Simulation summary

| Compound | Case | Functional | Remark | ETS relative to neutral site + HF(g) [eV] |
|---|---|---|---|---|
| oxygen vacancy (V_O) close to the interface between amorphous HfO2 and amorphous SiO2 (model 2) | 1.2 Å into the amorphous SiO2 from interface 1, total charge 0, reaction: Si-Si + HF → Si-F + H-Si | HISS | one path at one site in one model; an end point may not be fully relaxed; may include a change elsewhere in the stack; not checked against measurements | 1.54 |
| unbroken Si–O bond near the interface of HfO2/SiO2 on (110) silicon | 1.0 Å into the amorphous SiO2 from interface 1, the upper (110) face of Si against SiO2, total charge 0, reaction: among the atoms of Si-O + HF, a step that breaks O-H and F-H and forms O-H, Si-F, O-Hf and Si-F | HISS | one path at one site in one model; a more direct path may be much lower; an end point may not be fully relaxed; not checked against measurements | 0.99 |
| ordinary bond between two As atoms in the near-interface region of Al2O3 on (001)-oriented, As-terminated In0.5Ga0.5As | 1.2 Å into the In0.5Ga0.5As from interface 2, the lower As-terminated (001) face of In0.5Ga0.5As against Al2O3, total charge 0, reaction: among the atoms of As-As + HF, a step that breaks As-H, As-As and Al-F and forms As-As, As-H, Al-O, Al-F, O-Al and Al-F | r²SCAN+rVV10 | one path at one site in one model; a more direct path may be much lower; not checked against measurements | 0.09 |
| regular Al-O bond near the Al2O3/4H-SiC(0001) interface | 1.3 Å into the amorphous Al2O3 from interface 1, the Si face, (0001), of 4H-SiC against Al2O3, total charge 0, reaction: among the atoms of Al-O + HF, a step that breaks O-H and forms O-H | r2SCAN | one path at one site in one model; a more direct path may be much lower; not checked against measurements | 0.18 |